ordered Hg₀.₄Zn₀.₆S (Cm, monoclinic), P-for-S substitution (site 2 of 5), substitution level 1/15 | r2SCAN+D4 (remark: doubtful: it includes the strain energy of another functional's geometry) | substitutional energy: 2.54 eV
Sb₂Ti (I4/mcm, tetragonal), Mg-for-Ti substitution, substitution level 1/8 | DFT-PBEsol | substitutional energy: 1.44 eV
MoRh₃Zr₂ (R3̄m, rhombohedral), Hf-for-Zr substitution, -1.5% (0001) biaxial strain ({111} of the parent cubic lattice), 1 out of 8 replaced | PET-OMat-S (machine-learned potential) | substitutional energy: -0.04 eV
A15 GaNb₃, Si-for-Ga substitution, substitution level 1/8 | PET-OMat-S (machine-learned potential) | substitutional energy: -0.75 eV
CuZnO2 (P3m1), F substituting for O (site 3 of 6), 1 in 18 | DFT-r2SCAN | substitutional energy: -1.44 eV
GaB5P3As3 (P3m1), Zn substituting for B (site 3 of 5), 1 in 15 | DFT-PBEsol | substitutional energy: 0.49 eV
InGaAl2O6 (R3), Sn substituting for Ga, 1 in 4 | DFT-PBEsol | substitutional energy: 2.83 eV
ordered Ta₀.₅Nb₀.₅WSe₄ (Pmm2, orthorhombic), Bi-for-Se substitution (site 3 of 4), substitution level 1/16 | PBE+D3(BJ) | substitutional energy: 1.67 eV
AgAu₃Cs₄O₄ (Fmm2, orthorhombic), Co-for-Au substitution (site 1 of 2), substitution level 1/9 | DFT-r2SCAN | substitutional energy: -0.07 eV
LiNa₂O₄Sb (P6̄m2, hexagonal), In-for-Li substitution, biaxially strained by -1% in the ordered crystal's own (0001) plane, 1 out of 4 | PBE+D3 (remark: doubtful: it includes the strain energy of another functional's geometry) | substitutional energy: -0.72 eV
geversite (PtSb₂), In-for-Sb substitution, substitution level 1/16 | PET-OMat-S (machine-learned potential) | substitutional energy: 0.57 eV
Cu₃Se₂ (Cm, monoclinic), Te-for-Se substitution, substitution level 1/12 | DFT-PBE | substitutional energy: 0.28 eV
WZ AsGa, Al-for-Ga substitution, substitution level 1/24 | DFT (LDA) (remark: doubtful: it includes the strain energy of another functional's geometry) | substitutional energy: -0.33 eV
ordered Hf₀.₅Zr₀.₅O₂ (P4̄m2, tetragonal), Bi-for-Zr substitution, substitution level 1/4 | SevenNet-0 (machine-learned potential) | substitutional energy: 7.21 eV
PbSb₂Te₄, In-for-Pb substitution in a sheet, substitution level 1/4 | SevenNet-0 (machine-learned potential) | substitutional energy: 0.08 eV
ordered Ge₀.₁₂₅Si₀.₈₇₅ (R3, rhombohedral), N-for-Ge substitution, substitution level 1/4 | PET-OMat-S (machine-learned potential) | substitutional energy: 0.36 eV
AlAsGa₂Sb₂ (P3m1, trigonal), Ge-for-Sb substitution (next to 3 Al and 1 Ga), substitution level 1/8 | DFT-r2SCAN (remark: doubtful: it includes the strain energy of another functional's geometry) | substitutional energy: 0.75 eV
ordered WGe₀.₅Si₁.₅ (Cmmm, orthorhombic), vanadium-for-W substitution (next to 10 Si), substitution level 1/8 | PET-MAD-S 1.6 (machine-learned potential) | substitutional energy: -0.41 eV
ordered InP₀.₇₅As₀.₂₅ (R3m, rhombohedral), Al-for-In substitution (site 4 of 4), substitution level 1/16 | PET-OMAD-S (machine-learned potential) | substitutional energy: -0.56 eV
MoS₄V (P6̄m2, hexagonal), Sb-for-vanadium substitution, substitution level 1/4 | rev-vdW-DF2 | substitutional energy: 4.46 eV
Al2PAs (R3m), Se substituting for As, under +1.5% of biaxial strain in the (0001) plane ({111} on the underlying cubic axes), 1 in 7 | r2SCAN+D3(BJ) (remark: doubtful: it includes the strain energy of another functional's geometry) | substitutional energy: 0.52 eV
SnSi2Ge3 (P3m1), In substituting for Si (site 2 of 2), 1 in 8 | DFT (LDA) | substitutional energy: 0.45 eV
ordered Ga₀.₅Al₀.₅P (P3m1, trigonal), Pb-for-Al substitution (site 2 of 3), substitution level 1/9 | MACE-MPA-0 (machine-learned potential) | substitutional energy: 2.39 eV
ScCuSi (P31m), Hf substituting for Sc, 1 in 9 | DFT-PBEsol | substitutional energy: 0.25 eV
Sb4Se3Te3, P substituting for Te (site 3 of 3) in a sheet, 1 in 6 | TPSS (remark: doubtful: it includes the strain energy of another functional's geometry) | substitutional energy: 1.20 eV
GeS₄Sb₂ (R3m, rhombohedral), Sn-for-Sb substitution (site 1 of 2), substitution level 1/8 | DFT (LDA) | substitutional energy: -0.54 eV
SSiZr (P4/nmm, tetragonal), Sn-for-Zr substitution, biaxial ε_∥ = -2.4% on (001), doping level 1/8 | PET-OMAD-S (machine-learned potential) | substitutional energy: 5.02 eV
S₂SeZn₃ (Cm, monoclinic), Cl-for-Se substitution (site 2 of 2), substitution level 1/6 | DFT-PBE | substitutional energy: 1.22 eV
ordered In₀.₂₅Ga₀.₇₅N (P3m1, trigonal), Pb-for-Ga substitution (site 1 of 3), substitution level 1/12 | PET-OMat-S (machine-learned potential) | substitutional energy: 3.21 eV
AuRb (Pm3̄m, cubic), Zn-for-Au substitution, substitution level 1/16 | r2SCAN+D4 (remark: doubtful) | substitutional energy: 1.03 eV
cinnabar-type CdTe, Sb-for-Te substitution, substitution level 1/12 | DFT-PBEsol (remark: doubtful: it includes the strain energy of another functional's geometry) | substitutional energy: 1.22 eV
MoSSe (P6̄m2, hexagonal), Ta-for-Mo substitution (next to 6 Se), substitution level 1/8 | MACE-MPA-0 (machine-learned potential) (remark: doubtful: it includes the strain energy of another functional's geometry) | substitutional energy: -0.15 eV